Simulation summary

La8Ac3TlPo12 (P-3m1) by r²SCAN -> formation energy -1.41 eV/atom